DFT results

Calculations on bis(ethylcyclopentadienyl)ruthenium adsorbed on a full inhibitor layer of (dimethylamino)dimethyl(octyl)silane (bound by SiMe2(nOct)(NMe2) + H* → SiC10H23* + C2H7N; 2.8 per nm²), less one molecule per cell, on amorphous SiO2 film surface with an areal OH density of 4.1/nm² (A = 1.45 nm² per cell) with transition-state theory on rev-vdW-DF2//r2SCAN+rVV10 (remark: not checked against measurements; a better pose may have been missed; one patch of a glass that a learned potential made; the reference layer relaxed to a lower form; the slab has a lower form; with estimated vibrations) yield a Arrhenius activation energy of molecular desorption (250 °C) of 0.71 eV, a log10 of the rate constant of molecular desorption in s⁻¹ (150 °C) of 9.8, a log10 of the rate constant of molecular desorption in s⁻¹ (250 °C) of 11.4 and a log10 of the rate constant of molecular desorption in s⁻¹ (350 °C) of 12.5.
Calculations on the reaction Ru(tmm)(CO)3 → C7H5O3Ru* + H* (by C-H scission; Ru(tmm)(CO)3 = tricarbonyl(trimethylenemethane)ruthenium) at a full inhibitor layer of butanethiol (bound by BuSH + OH* → C4H9S* + H2O; 5.7 per nm²) on OH-covered wurtzite CoO(0001) (5.7 bridging OH/nm²) as a model for the native oxide on Co (A = 1.40 nm² per cell) with HSE06-D3(BJ)//r2SCAN+rVV10 (remark: not checked against measurements; a structure isn't fully relaxed; from a constrained structure, not a true saddle) yield a transition-state energy (relative to the separated reactants) of 6.59 eV, an activation barrier (from the adsorbed state) of 6.93 eV and a shift of the transition-state energy by the inhibitor (inhibited less uninhibited surface, each at its best site) of 6.33 eV.
Calculations on the reaction O-H* + HfCl4 → O-HfCl3* + HCl at a full inhibitor layer of 1,2-ethanedithiol (bound by ethanedithiol + OH* → C2H5S2* + H2O; 3.3 per nm²) on amorphous HfO2 with 6.7 OH per nm² (1.19 nm² cell, gas at 10 Pa) with transition-state theory on rev-vdW-DF2//r2SCAN+rVV10 (remark: not checked against measurements; an unconfirmed saddle; one patch of a glass that a learned potential made; with estimated vibrations) yield a log10 of the rate constant of the reaction from the adsorbed state in s⁻¹ (250 °C) of 1.1.
Calculations on the reaction MoCl5 → MoCl4* + Cl* at a full inhibitor layer of aniline (bound by aniline → aniline*; 1.3 per nm²), less one molecule per cell, on bare (111) face of iridium (at a gas pressure of 10 Pa, in a 1.59 nm² simulation cell) with transition-state theory on rev-vdW-DF2//r2SCAN+rVV10 (remark: not checked against measurements; the product can fall back, so it assumes a further step that takes 1 s; with estimated vibrations) yield a log10 of the net rate per site in s⁻¹, ignoring competing reactions (250 °C) of -0.3, a log10 of the net rate per site in s⁻¹, ignoring competing reactions (400 °C) of 0.0 and a log10 of the net rate per site in s⁻¹, ignoring competing reactions (550 °C) of 0.1.
With transition-state theory on rev-vdW-DF2//r2SCAN+rVV10, we obtain for the reaction [C6H5N]H* + Ru(EtCp)2 → [C6H5N]Ru(EtCp)* + EtCpH (Ru(EtCp)2 = bis(ethylcyclopentadienyl)ruthenium) at a full inhibitor layer of aniline (bound by aniline + OH* → C6H6N* + H2O; 3.8 per nm²), less one molecule per cell, on disordered RuO2 layer on Ru(0001), with 3.8 OH per nm² (a model of ruthenium's native oxide) (at a gas pressure of 10 Pa, in a 1.57 nm² simulation cell) (remark: not checked against measurements; its electronic state is in doubt; one patch of a glass that a learned potential made; with estimated vibrations) a log10 of the rate constant of the reaction from the adsorbed state in s⁻¹ (250 °C) of -17.8.
Calculations on the reaction C8H10N* + H2 → PhNMe2 + H* at a full inhibitor layer of N,N-dimethylaniline (bound by PhNMe2 → C8H10N* + ½ H2; 2.0 per nm²) on bare (110) face of tungsten (A = 1.48 nm² per cell) with rev-vdW-DF2//r2SCAN+rVV10 (remark: r2SCAN+rVV10 missed its lab check on layers' densities and losses) yield an activation barrier (from the adsorbed state) of 0.51 eV, a transition-state energy (relative to the separated reactants) of 0.45 eV and a largest barrier from a minimum on the path itself of 1.78 eV.
Calculations on the reaction MoO2Cl2 → MoOCl2* + O* at a full inhibitor layer of (dimethylamino)trimethylsilane (bound by SiMe3(NMe2) → SiC5H14N* + ½ H2; 2.0 per nm²) on bare Rh(111) (0.99 nm² cell) with r2SCAN+rVV10 (remark: not checked against measurements; r2SCAN+rVV10's magnetism here may be an artefact; the inhibitors move aside, over an unknown barrier) yield a transition-state energy (relative to the separated reactants) of -0.71 eV, an activation barrier (from the adsorbed state) of 1.41 eV, a shift of the transition-state energy by the inhibitor (inhibited less uninhibited surface, each at its best site) of 0.92 eV and a reaction energy (from the separated reactants to the adsorbed products) of -1.60 eV.
With rev-vdW-DF2//r2SCAN+rVV10, we obtain for the reaction O-H* + MoO2(acac)2 → O-MoO2(acac)* + Hacac (MoO2(acac)2 = bis(acetylacetonato)dioxomolybdenum) on hydroxylated monoclinic ZrO2(-111), with 4.5 bridging OH per nm² (1.33 nm² cell) (remark: r2SCAN+rVV10 missed its lab check on barriers) a transition-state energy (relative to the separated reactants) of -0.88 eV.
Calculations on the reaction Ru(C6H6)(chd) → C12H13Ru* + H* (by C-H scission; Ru(C6H6)(chd) = (benzene)(1,3-cyclohexadiene)ruthenium) on clean C54-TiSi2(001) (A = 1.57 nm² per cell) with RPBE//r2SCAN+rVV10 (remark: not checked against measurements; the slab has a lower form) yield a reaction energy (from the separated reactants to the adsorbed products, with the surface annealed) of -0.82 eV.
Calculations on the reaction MoO2Cl2 → MoO2Cl* + Cl* (opening one of the surface's Si-Ge bonds) on Si-OH/Ge-H-terminated Si0.5Ge0.5(100), every dimer having OH on its Si and H on its Ge, on alternate sides of the row (A = 1.22 nm² per cell) with rev-vdW-DF2//r2SCAN+rVV10 (remark: r2SCAN+rVV10 missed its lab check on barriers; a lower, reacted state exists; one random arrangement of the alloy; other bonds change too) yield an activation barrier (from the adsorbed state) of 0.69 eV.
Calculations on the reaction MoCl5 → MoCl4* + Cl* at a full inhibitor layer of aniline (bound by aniline → C6H6N* + ½ H2; 3.3 per nm²) on bare (10-10) face of ruthenium (at a gas pressure of 10 Pa, in a 0.92 nm² simulation cell) with transition-state theory on r2SCAN+rVV10 (remark: not checked against measurements; each molecule is taken to wait as the bound ion; its electronic state is in doubt; r2SCAN+rVV10's magnetism here may be an artefact; the adsorbed precursor is ionized, so this holds only at about one per cell; the inhibitors move aside, over an unknown barrier; with estimated vibrations) yield a log10 of the prefactor of the reaction from the adsorbed state in s⁻¹ (400 °C) of 10.9 and a log10 of the rate constant of the reaction from the adsorbed state in s⁻¹ (400 °C) of 4.1.
Calculations on tetrakis(ethylmethylamido)hafnium adsorbed on (0001) face of beta-Si3N4 with a mixed termination of 6.0 Cl and 6.0 NH per square nanometre (A = 1.50 nm² per cell) with ωB97M-V//r2SCAN+rVV10 (remark: not checked against measurements) yield a molecular adsorption energy (negative if bound) of -0.78 eV.
With r2SCAN+rVV10, we obtain for trihydrido(trimethylamine)aluminium adsorbed on a full inhibitor layer of butanethiol (bound by BuSH → C4H9S* + ½ H2; 6.1 per nm²), less one molecule per cell, on bare (111) face of copper (A = 1.48 nm² per cell) (remark: it binds more strongly between the inhibitors) a shortest distance from the molecule's Al to an inhibitor's H of 2.70 Å, a height of the precursor's Al above the undisturbed layer's top heavy atom of 1.0 Å and a net Bader charge of the adsorbed molecule of 0.02 e.
Calculations on the reaction MoCl5 → MoCl3* + Cl* + Cl* (in which further bonds part too) on bare tetragonal W2N(001), of the β-Mo2N type (1.46 nm² cell) with RPBE//r2SCAN+rVV10 (remark: not checked against measurements; its electronic state is in doubt; other bonds change too; the slab has a lower form) yield a reaction energy (from the separated reactants to the adsorbed products, with the surface annealed) of -5.34 eV.
Calculations on tetrakis(tert-butoxo)hafnium adsorbed on (0001)-oriented 4H-SiC whose topmost Si atoms each carry one OH (at a gas pressure of 10 Pa, in a 1.80 nm² simulation cell) with transition-state theory on optB88-vdW//r2SCAN+rVV10 (remark: not checked against measurements; on the hexagonally stacked one of this polytype's two terraces) yield a log10 of the equilibrium fractional coverage by the intact molecule, ignoring reactions (250 °C) of -5.7.
Calculations on the reaction C5H9O2* + H2 → tBuCOOH + H* at a full inhibitor layer of pivalic acid (bound by tBuCOOH → C5H9O2* + ½ H2; 3.9 per nm²) on bare TiN(100) (1.78 nm² cell) with rev-vdW-DF2//r2SCAN+rVV10 (remark: r2SCAN+rVV10 missed its lab check on layers' densities and losses; a higher saddle may lie on the way; the reference surface relaxed to a lower form) yield an activation barrier (from the adsorbed state) of 1.87 eV and a transition-state energy (relative to the separated reactants) of 1.70 eV.
With transition-state theory on ωB97M-V//r2SCAN+rVV10, we obtain for the reaction Mo(NtBu)2(NMe2)* + H2 → MoH(NtBu)2* + HNMe2 on amorphous Ta2O5 with 4.7 OH per nm², carrying the product of O-H* + Mo(NtBu)2(NMe2)2 → O-Mo(NtBu)2(NMe2)* + HNMe2 (1.27 nm² cell, gas at 10 Pa) (remark: not checked against measurements; one patch of a glass that a learned potential made; the reference surface relaxed to a lower form; the slab has a lower form) a log10 of the net rate per site in s⁻¹, ignoring competing reactions (150 °C) of -12.0, a log10 of the net rate per site in s⁻¹, ignoring competing reactions (250 °C) of -9.2, a log10 of the net rate per site in s⁻¹, ignoring competing reactions (350 °C) of -7.4 and a log10 of the net rate per site in s⁻¹, ignoring competing reactions (450 °C) of -6.0.
With optB88-vdW//r2SCAN+rVV10, we obtain for the reaction RuCp2 → Ru(C5H5)* + C5H5* (RuCp2 = bis(cyclopentadienyl)ruthenium) on amorphous InGaZnO4 film surface with an areal OH density of 6.9/nm² (A = 1.16 nm² per cell) (remark: not checked against measurements; one patch of a glass that a learned potential made; other bonds change too; the slab has a lower form) a reaction energy (from the separated reactants to the adsorbed products) of 0.94 eV.
Calculations on MoCl5 adsorbed on a full inhibitor layer of (dimethylamino)trimethylsilane (bound by SiMe3(NMe2) + H* → SiC3H9* + C2H7N; 2.3 per nm²), less one molecule per cell, on hydroxylated rutile SnO2(110), with 4.7 terminal OH and 4.7 bridging OH per nm² (1.29 nm² cell) with transition-state theory on optB88-vdW//r2SCAN+rVV10 (remark: not checked against measurements; sensitive to the slab's thickness; with estimated vibrations) yield a Arrhenius activation energy of molecular desorption (400 °C) of 1.45 eV, a log10 of the rate constant of molecular desorption in s⁻¹ (250 °C) of 3.6, a log10 of the rate constant of molecular desorption in s⁻¹ (400 °C) of 6.8 and a log10 of the rate constant of molecular desorption in s⁻¹ (550 °C) of 8.7.
With ωB97M-V//r2SCAN+rVV10, we obtain for bis(ethylbenzene)molybdenum adsorbed on amorphous Si2N2O with 1.7 NH2, 3.4 OH and 3.4 NH per nm² (1.18 nm² cell) (remark: not checked against measurements; one patch of a glass that a learned potential made; the slab has a lower form) a molecular adsorption energy (negative if bound) of -1.10 eV.
With optB88-vdW//r2SCAN+rVV10, we obtain for the reaction Ru(EtCp)2 → C14H17Ru* + H* (by C-H scission, and then H2O leaves to the gas; Ru(EtCp)2 = bis(ethylcyclopentadienyl)ruthenium) at a full inhibitor layer of 3-hexyne (bound by hexyne + H* → C6H11*; 2.7 per nm²), less one molecule per cell, on amorphous MoO3 with 4.1 OH per nm² (a model of molybdenum's native oxide) (1.46 nm² cell) (remark: not checked against measurements; from a constrained structure, not a true saddle; its electronic state is in doubt; one patch of a glass that a learned potential made) a transition-state energy (relative to the separated reactants) of 0.34 eV, an activation barrier (from the adsorbed state) of 1.44 eV and a shift of the transition-state energy by the inhibitor (inhibited less uninhibited surface, each at its best site) of 0.46 eV.
With transition-state theory on ωB97M-V//r2SCAN+rVV10, we obtain for the reaction [C6H6N]* + Ru(EtCp)2 → EtCp* + [C6H6N]Ru(EtCp) (Ru(EtCp)2 = bis(ethylcyclopentadienyl)ruthenium) at a full inhibitor layer of aniline (bound by aniline + OH* → C6H6N* + H2O; 3.3 per nm²) on La2O3(0001) (hexagonal, hydroxylated, 10.0 OH/nm²) (at a gas pressure of 10 Pa, in a 1.20 nm² simulation cell) (remark: not checked against measurements; from a constrained structure, not a true saddle; the slab has a lower form; the surface has many forms, and lower ones may exist; with estimated vibrations) a Arrhenius activation energy of the reaction from the adsorbed state (250 °C) of 5.77 eV, a log10 of the rate constant of the reaction from the adsorbed state in s⁻¹ (250 °C) of -42.7 and a log10 of the reaction probability per collision (250 °C) of -53.3.
Calculations on the reaction O-H* + HfCl4 → O-HfCl3* + HCl on GaN(0001) with a mixed 3:1 OH:H2O termination, one group on every top Ga atom (at a gas pressure of 10 Pa, in a 1.05 nm² simulation cell) with transition-state theory on ωB97M-V//r2SCAN+rVV10 (remark: r2SCAN+rVV10 missed its lab check on sticking probabilities; a lower path may exist; other bonds change too; the polar slab has an unscreened field; the slab has a lower form) yield a log10 of the reverse rate constant in s⁻¹ (250 °C) of 8.2 and a log10 of the reaction probability per collision (250 °C) of 0.0.
With HSE06-D3(BJ)//r2SCAN+rVV10, we obtain for the reaction Ru(EtCp)* + H2 → RuH(EtCp)* + H* (with that H on an atom that held the fragment) on amorphous WO3 with 4.1 OH per nm² (a model of tungsten's native oxide), carrying the product of O-H* + Ru(EtCp)(NC4H4) → O-Ru(EtCp)* + pyrrole (1.46 nm² cell) (remark: not checked against measurements; one patch of a glass that a learned potential made; the reference surface relaxed to a lower form) a transition-state energy (relative to the separated reactants) of 0.93 eV and a reaction energy (from the separated reactants to the adsorbed products) of 0.23 eV.
Calculations on triisobutylaluminium adsorbed on a full inhibitor layer of (dimethylamino)trimethylsilane (bound by SiMe3(NMe2) → SiC5H14N* + ½ H2; 2.0 per nm²) on bare (110) face of molybdenum (A = 1.54 nm² per cell) with rev-vdW-DF2//r2SCAN+rVV10 (remark: not checked against measurements) yield a molecular adsorption energy (negative if bound) of -0.82 eV.
With transition-state theory on optB88-vdW//r2SCAN+rVV10, we obtain for the reaction Ru(EtCp)* + H2 → RuH* + EtCpH on AlN(0001), with NH2 on three in four of the top Al atoms and NH3 on the rest, carrying the product of N-H* + Ru(EtCp)(NC4H4) → N-Ru(EtCp)* + pyrrole (at a gas pressure of 10 Pa, in a 1.00 nm² simulation cell) (remark: not checked against measurements; a higher saddle may lie on the way; the polar slab has an unscreened field; the precursor's own reaction is doubtful; with estimated vibrations) a log10 of the rate constant of the reaction from the adsorbed state in s⁻¹ (250 °C) of -1.3.
Calculations on the reaction WOCl4 → WOCl3* + Cl* at a full inhibitor layer of aniline (bound by aniline + OH* → C6H6N* + H2O; 4.5 per nm²), less one molecule per cell, on amorphous Al2O3 film surface with an areal OH density of 7.2/nm² (A = 1.11 nm² per cell) with rev-vdW-DF2//r2SCAN+rVV10 (remark: not checked against measurements; from a constrained structure, not a true saddle; one patch of a glass that a learned potential made; the slab has a lower form) yield a transition-state energy (relative to the separated reactants) of 1.49 eV, an activation barrier (from the adsorbed state) of 2.08 eV and a shift of the transition-state energy by the inhibitor (inhibited less uninhibited surface, each at its best site) of 2.34 eV.
With transition-state theory on optB88-vdW//r2SCAN+rVV10, we obtain for the reaction Hf(NEtMe)4 → C12H31HfN4* + H* (by C-H scission, with the H going to the surface's N; Hf(NEtMe)4 = tetrakis(ethylmethylamido)hafnium) on bare cubic-phase TaN(100) with a distortion (at a gas pressure of 10 Pa, in a 1.54 nm² simulation cell) (remark: r2SCAN+rVV10 missed its lab check on sticking probabilities; a structure isn't fully relaxed; its electronic state is in doubt; the ideal slab's distortion is peculiar to this cell; with estimated vibrations) a log10 of the rate constant of the reaction from the adsorbed state in s⁻¹ (250 °C) of 3.5.
Calculations on the reaction Ru(acac)2(CO)2 → RuC12H14O6* (in which the surface's Si-Si bond parts; Ru(acac)2(CO)2 = bis(acetylacetonato)dicarbonylruthenium) on Si(100)-(2×1) with H-Si-Si-H surface dimers (one H per dimer atom) (at a gas pressure of 10 Pa, in a 2.36 nm² simulation cell) with transition-state theory on HSE06-D3(BJ)//r2SCAN+rVV10 (remark: r2SCAN+rVV10 missed its lab check on sticking probabilities; with estimated vibrations) yield a log10 of the rate constant of the reaction from the adsorbed state in s⁻¹ (250 °C) of -10.2.
With transition-state theory on rev-vdW-DF2//r2SCAN+rVV10, we obtain for the reaction Ru(tmm)(CO)3 → C7H5O3Ru* + H* (by C-H scission; Ru(tmm)(CO)3 = tricarbonyl(trimethylenemethane)ruthenium) at a full inhibitor layer of acetic acid (bound by AcOH → C2H3O2* + ½ H2; 7.2 per nm²) on bare (111) face of platinum (at a gas pressure of 10 Pa, in a 1.67 nm² simulation cell) (remark: not checked against measurements; a structure isn't fully relaxed; an inhibitor lifts off the surface, over an unknown barrier; from a constrained structure, not a true saddle; includes a rearrangement of the surface; other bonds change too; the final products' energy is unknown; the inhibitors move aside, over an unknown barrier; with estimated vibrations) a log10 of the net rate per site in s⁻¹, ignoring competing reactions (150 °C) of -44.4, a log10 of the net rate per site in s⁻¹, ignoring competing reactions (250 °C) of -36.3 and a log10 of the net rate per site in s⁻¹, ignoring competing reactions (350 °C) of -30.8.